crystal	space group	method	remark	result
SnZrSr₂O₆	Amm2	BLYP	doubtful	volume per atom 14.8 Å³/atom
MoRu	P4/mmm	DFT-LDA	-	electronic DOS in a window of about ±0.2 eV centered on the Fermi energy 1.096 states/eV per atom; average band velocity magnitude at E_F 5.843 10⁵ m/s